Simulation summary

Experiment gives GaS (P63/mmc) a bulk modulus of 37 GPa. When hexagonal gallium(II) sulfide is calculated with MS2, Reuss's bound, as under hydrostatic pressure, the B0 is 2 GPa.